First-principles data

crystal & system & functional & remark & ΔE for filling V_O with ½F$_2$ (q = 0 → +1, E$_F$ = E$_{CBM}$, negative if favorable) [eV] & ΔE for filling V_O with ½F$_2$ (q = +2 → +1, E$_F$ = E$_{CBM}$, negative if favorable) [eV] \\
\hline
O-site F dopant in a-InGaZnO$_4$ & where the host O atom was bonded to Ga at 1.86 and 1.90 Å, to Zn at 2.06 Å and to In at 2.29 Å & DD-PBE0 & a learned potential made the glass; not checked against measurements; one site in one model & -4.18 & -4.56 \\